Computed values

InLa2Rh4Sb3 (P-4m2, No. 115) was studied in r2SCAN meta-GGA (remark: metallic, and in good metals electrons carry most of the heat), where its Pugh's ratio B/G equals 3.34, its longitudinal sound velocity equals 4.36 km s⁻¹, its transverse acoustic velocity equals 2.01 km s⁻¹, its Debye velocity equals 2.27 km s⁻¹, its ΘD equals 242 K and its κph,min equals 0.60 W m-1 K-1.